r2SCAN+D4 run on orthorhombic cobalt ditelluride (No. 58), (110)-oriented surface finished: surface energy = 0.7 J/m2
DFT (r2SCAN) run on Pt2WO5 (P1) finished: formation energy = -1.3 eV/atom
DFT (r2SCAN) run on Ge1 Mn8 Nb4 Sn3 (No. 221) finished: bulk modulus = 117 GPa
r2SCAN+U+rVV10 run on Ge1 O7 W2 (No. 2) finished: formation energy = -2.0 eV/atom
r2SCAN+rVV10 run on SrPb3Se4 (Pm-3m) finished: volume = 29 Å³/atom
DFT (r2SCAN) run on Be1 Fe1 Mo1 (No. 74) finished: bulk modulus = 198 GPa
DFT (r2SCAN) run on B2 Mg5 (No. 15) finished: formation energy = 0.2 eV/atom
PBEsol+DMFT at 600 K with a fixed double counting, paramagnetic run on ScCo2In (Fm-3m), double counting: fixed, bands: pbesol, kelvin: 600 finished: paramagnet's gap by DMFT = 0.0 eV, mass enhancement by DMFT = 1.61, electronic heat capacity coefficient γ by DMFT, per formula unit = 3.6 mJ/(mol K²), paramagnet's largest lasting local moment along one axis by DMFT = 0.26 μB, largest instantaneous local moment along one axis by DMFT = 1.45 μB
DFT (r2SCAN) run on Ba1 Mg1 Mo1 O5 (No. 14) finished: density = 4.73 g/cm³, energy above competing phases = 149 meV/atom, cohesive energy = 5.61 eV/atom
DFT (r2SCAN) run on In1 N2 Sc2 (No. 59), no spin finished: calculated band gap = 0.0 eV
DFT (r2SCAN) run on Os9 W1 (No. 194) finished: bulk modulus = 417 GPa
DFT (r2SCAN) run on Re1 Ti1 (No. 221), (310)-oriented surface finished: surface energy = 3.0 J/m2
PBEsol+DMFT at 600 K with a fixed double counting, paramagnetic run on In1 Mn2 Sn1 Ti4 (No. 115), double counting: fixed, bands: pbesol, kelvin: 600 finished: paramagnet's gap by DMFT = 0.0 eV, mass enhancement by DMFT = 1.93, electronic heat capacity coefficient γ by DMFT, per formula unit = 50.2 mJ/(mol K²), lasting local moment by DMFT = 1.75 μB, instantaneous local moment by DMFT = 2.74 μB
DFT (r2SCAN) run on O4 Ru3 (No. 31) finished: density = 7.94 g/cm³, energy above competing phases = 99 meV/atom, cohesive energy = 5.25 eV/atom, states at Fermi level = 0.51 per eV per atom
DFT (r2SCAN) run on C1 Ca3 Se1 (No. 186) finished: density = 2.50 g/cm³, energy above competing phases = 56 meV/atom, cohesive energy = 4.25 eV/atom, states at Fermi level = 0.48 per eV per atom
DFT (r2SCAN) run on Cu2 O3 Ru1 (No. 2) finished: volume = 11 Å³/atom
SCAN run on As3 Sc1 Sr1 Zr1 (No. 11) finished: volume = 23 Å³/atom
DFT (r2SCAN) run on Mg1 N8 Sc6 V1 (No. 225) finished: bulk modulus = 210 GPa
DFT (r2SCAN) run on Ca2TiVN4 (P21/m) finished: volume = 13 Å³/atom
DFT (r2SCAN) run on Li1 O4 V3 (No. 214) finished: density = 5.04 g/cm³, cohesive energy = 5.78 eV/atom, states at Fermi level = 0.197 per eV per atom
r2SCAN+rVV10 run on C2 O6 Ta1 (No. 81) finished: magnetic moment = 0.0 μB/atom
r2SCAN+rVV10 run on Hf1 N2 Sn1 (No. 160) finished: shear modulus = 37 GPa, Young's modulus = 94 GPa
the RPA on formation and cohesion (on r2SCAN's orbitals) run on In5 Pd7 (No. 71) finished: cohesive energy by the RPA = 3.70 eV per atom
DFT (r2SCAN) run on Ti2MnC2H (No. 129), (110)-oriented surface finished: work function = 4.3 eV